4H-SiC (P63mc), pair made of Si-site Ti and Si-site Be (TiSi–BeSi), 4H polytype, charge 0, spin 1, on the hexagonal site of Si and the quasi-cubic site of Si, about Cs symmetry, nucleus: C with 1 Be at 1.79 Å and 3 Si at 1.87 to 1.88 Å, 3.16 Å from the atom with the most spin by r2SCAN on HSE06 geometries (remark: in a test radical the isotropic part was over 25% off the all-electron value) → isotropic ¹³C hyperfine coupling a 8.70 MHz, axial ¹³C hyperfine coupling b (A∥ = a + 2b) 3.25 MHz